Calculations on Ag substituting for Pd (next to 6 Pd and 8 Sc) in Sc4RhPd3 in P4/mmm (1 in 12) with DFT-HSE06 yield a D(E) averaged from about 0.4 eV below to about 0.4 eV above E_F of 0.490 states/eV per atom.
With DFT-HSE06, we obtain for Sn2Nb(001) in I4/mmm, no. 139 (film 13.9 angstroms in thickness) a calculated electronic band gap of 0.00 eV. In the lab, bulk Sn2Nb (Fddd) shows a band gap of 0 eV (a metal, no gap).
With DFT-PBEsol, we obtain for a (010)-oriented film of Pt2B (film thickness ~8 Å) a work function Φ of 5.13 eV.
With MS2, we obtain for AlCuSeS in Cc, no. 9 a harmonic average of the effective mass of holes over crystal directions of 0.625 m0.
Calculations on a neutral Zn vacancy in Nb2Zn3Ga in R-3m (24-atom cell, from the pure elements) with DFT-HSE06 (remark: doubtful: it includes the strain energy of another functional's geometry) yield a defect formation energy of 1.82 eV.
Calculations on a neutral Al vacancy in TaFe2Al in P4/mmm (32-atom cell, from the pure elements) with DFT-HSE06 (remark: doubtful: it includes the strain energy of another functional's geometry) yield a defect formation energy of 6.19 eV.
Calculations on AlIn2NP2 in Imm2, no. 44 with HSEsol yield an electron effective mass m* of 0.12 m0.
With DFT-PBEsol, we obtain for Mo2NbTa4 in Cmmm, no. 65 a bulk modulus K of 217 GPa.
Calculations on the (101) surface of Y4AgZn in P4/mmm (10.2 Å film) with rev-vdW-DF2 yield a D(E) averaged from about 0.2 eV below to about 0.2 eV above E_F of 1.426 states/eV per atom.
With DFT-PBEsol, we obtain for neutral K_i in CrKS2 in R3m, no. 160 (28-atom supercell, referenced to the pure elements) a defect formation energy of 2.51 eV.
With PET-OMat-S (machine-learned potential), we obtain for neutral C_i in Al2VHf in P4/mmm, no. 123 (32-atom supercell, referenced to the pure elements) a defect formation energy of -0.01 eV.
Calculations on Al substituting for Zn in MgCdZn2S4 in I-42m (1 in 8) with MACE-MPA-0 (machine-learned potential) yield an energy of substitution of -0.30 eV.
Calculations on Ti2Ru3Ga in P-3m1 with DFT-HSE06 (remark: doubtful: it includes the strain energy of another functional's geometry) yield a ΔE_f of -0.92 eV atom⁻¹.
Calculations on a (10-10)-oriented film of Ru5W (~8 Å thick ({11-20} of the parent hexagonal lattice), outermost Ru replaced by Co) with PBEsol+DMFT yield a largest persistent d-electron local moment in the paramagnet of 1.051 Bohr magnetons, a largest instantaneous d-electron local moment of 1.695 Bohr magnetons and a quasiparticle mass renormalization of 2.132.
Calculations on Sb_Zn (next to 4 Te) in Zn5SSe2Te2 in I-4m2, no. 119 (1/15 substitution) with DFT-PBEsol yield a calculated largest energy gap near the Fermi level of 0.632 eV and a calculated HOMO-LUMO energy gap ΔE_HL of 0.000 eV.
With HSE03, we obtain for CuRhTi(110) in I4mm, no. 107 (film 11.1 angstroms in thickness) a calculated electronic band gap of 0.00 eV.
With PET-OMat-S (machine-learned potential), we obtain for a neutral Cu vacancy (7-fold site) in Ca3Cu7Zn2 in C2/m (36-atom cell, from the pure elements) a defect formation energy of 0.83 eV.
Calculations on HgBr2 in P-3m1, no. 164 with vdW-DF2 yield a calculated largest energy gap near the Fermi level of 1.367 eV and a calculated HOMO-LUMO energy gap ΔE_HL of 1.367 eV. When HgBr2 (Cmc21) is measured, the band gap is 3.6 eV.
With DFT-HSE06, we obtain for InCdSbSe(11-20) in R3m, no. 160 (film 11.2 angstroms in thickness) an E_vac − E_CBM of 3.89 eV.
Calculations on ZnLa2Ca(001) in Immm, no. 71 (film 18.4 angstroms in thickness) with DFT-PBEsol yield a surface formation energy of 1.10 J/m^2.
Calculations on As_Ge in Pd3BaGe in Imma, no. 74 (1/6 substitution) with r2SCAN+rVV10 yield a D(E) averaged from about 0.4 eV below to about 0.4 eV above E_F of 0.390 states/eV per atom.
With DFT-r2SCAN, we obtain for neutral v_Si (next to 1 Ge and 3 Si) in Sn6GeSi3 in P1, no. 1 (30-site supercell) (remark: doubtful: a label or description may not fit the structure that was computed) a D(E) averaged from about 0.4 eV below to about 0.4 eV above E_F of 0.235 states/eV per atom.
Calculations on neutral v_Te (5-fold site) in Sc4AsTe4 in C2/m, no. 12 (27-site supercell) with DFT-HSE06 yield a D(E) averaged from about 0.4 eV below to about 0.4 eV above E_F of 0.342 states/eV per atom.
With MS1, we obtain for NaLiH2Se2 in Pnn2 a ΔE_f of -0.67 eV atom⁻¹.